Q: What does r2SCAN+rVV10 give for Rb2Hg2PuTe4 (C2/m)?
A: The Hg 5d PDOS at EF (states/eV/Hg atom) is 0.005, the Pu 6d PDOS at EF (states/eV/Pu atom) is 0.037, the Pu 5f PDOS at EF (states/eV/Pu atom) is 2.29, the Te 5s PDOS at EF (states/eV/Te atom) is 0.007 and the Te 5p PDOS at EF (states/eV/Te atom) is 0.14.

Task: estimate the DFT-r2SCAN result for Y2Pt5Cu2Au (P4/mbm).
Answer: Y 4d PDOS at EF (states/eV/Y atom) 0.47, Pt 5d PDOS at EF (states/eV/Pt atom) 0.27, Cu 3d PDOS at EF (states/eV/Cu atom) 0.077 and Au 5d PDOS at EF (states/eV/Au atom) 0.064

Task: estimate the DFT-r2SCAN result for La2Nb2N5 (C2/m).
Answer: La 5d PDOS at EF (states/eV/La atom) 0.14, La 4f PDOS at EF (states/eV/La atom) 0.030, Nb 4d PDOS at EF (states/eV/Nb atom) 0.36 and N 2p PDOS at EF (states/eV/N atom) 0.085

Task: estimate the DFT-r2SCAN result for Cu2GeSeS2 (Imm2).
Answer: Cu 3d PDOS at EF (states/eV/Cu atom) 0.019, Ge 4s PDOS at EF (states/eV/Ge atom) 0.003, Ge 4p PDOS at EF (states/eV/Ge atom) 0.003, Se 4p PDOS at EF (states/eV/Se atom) 0.006 and S 3p PDOS at EF (states/eV/S atom) 0.017

Task: estimate the DFT-r2SCAN result for Sr3Ag4Ga2 (C2/m).
Answer: Sr 4d PDOS at EF (states/eV/Sr atom) 0.54, Ag 4d PDOS at EF (states/eV/Ag atom) 0.046, Ga 4s PDOS at EF (states/eV/Ga atom) 0.040 and Ga 4p PDOS at EF (states/eV/Ga atom) 1.06

Q: What does DFT-r2SCAN give for Ta6NbMo5 (Cmmm)?
A: The Ta 5d PDOS at EF (states/eV/Ta atom) is 0.57, the Nb 4d PDOS at EF (states/eV/Nb atom) is 1.19 and the Mo 4d PDOS at EF (states/eV/Mo atom) is 0.78.

Q: What does DFT-r2SCAN give for Ca2La3Ru (Immm)?
A: The Ca 3d PDOS at EF (states/eV/Ca atom) is 0.65, the La 5d PDOS at EF (states/eV/La atom) is 1.22, the La 4f PDOS at EF (states/eV/La atom) is 0.10 and the Ru 4d PDOS at EF (states/eV/Ru atom) is 0.24.

Task: estimate the DFT-r2SCAN result for Ti2Rh3Zn (P-3m1).
Answer: Ti 3d PDOS at EF (states/eV/Ti atom) 1.23, Rh 4d PDOS at EF (states/eV/Rh atom) 0.66 and Zn 3d PDOS at EF (states/eV/Zn atom) 0.008

Task: estimate the DFT-r2SCAN result for FeTi4S8 (C2/m).
Answer: Fe 3d PDOS at EF (states/eV/Fe atom) 1.39, Ti 3d PDOS at EF (states/eV/Ti atom) 0.86 and S 3p PDOS at EF (states/eV/S atom) 0.082

Q: What does DFT-r2SCAN give for Sr2Mg3Zn6 (Cmmm)?
A: The Sr 4d PDOS at EF (states/eV/Sr atom) is 0.86 and the Zn 3d PDOS at EF (states/eV/Zn atom) is 0.006.

Task: estimate the DFT-r2SCAN result for MoFe3 (Fm-3m).
Answer: Mo 4d PDOS at EF (states/eV/Mo atom) 0.93 and Fe 3d PDOS at EF (states/eV/Fe atom) 0.37

Task: estimate the DFT-r2SCAN result for RhPd2Sb4 (C2/m).
Answer: Rh 4d PDOS at EF (states/eV/Rh atom) 0.39, Pd 4d PDOS at EF (states/eV/Pd atom) 0.19, Sb 5s PDOS at EF (states/eV/Sb atom) 0.044 and Sb 5p PDOS at EF (states/eV/Sb atom) 0.37

Q: What does DFT-r2SCAN give for Rh3PtB (C2/m)?
A: The Rh 4d PDOS at EF (states/eV/Rh atom) is 1.09, the Pt 5d PDOS at EF (states/eV/Pt atom) is 0.95 and the B 2p PDOS at EF (states/eV/B atom) is 0.080.

Task: estimate the DFT-r2SCAN result for TaCr3Pt12 (P4/mmm).
Answer: Ta 5d PDOS at EF (states/eV/Ta atom) 0.29, Cr 3d PDOS at EF (states/eV/Cr atom) 1.52 and Pt 5d PDOS at EF (states/eV/Pt atom) 0.92

Task: estimate the DFT-r2SCAN result for IrIn3Sn (C2/m).
Answer: Ir 5d PDOS at EF (states/eV/Ir atom) 0.48, In 5s PDOS at EF (states/eV/In atom) 0.096, In 5p PDOS at EF (states/eV/In atom) 0.38, Sn 5s PDOS at EF (states/eV/Sn atom) 0.071 and Sn 5p PDOS at EF (states/eV/Sn atom) 0.42

Q: What does DFT-r2SCAN give for Ho2ReC2 (Pnma)?
A: The Ho 5d PDOS at EF (states/eV/Ho atom) is 0.42, the Re 5d PDOS at EF (states/eV/Re atom) is 0.46 and the C 2p PDOS at EF (states/eV/C atom) is 0.13.